Computed values

Ru(C2H4) adsorbed on Ru(10-11) / rev-vdW-DF2 (remark: this method missed its lab check) / reaction energy of formation from solid ruthenium, gaseous CH4 and gaseous H2: 1.63 eV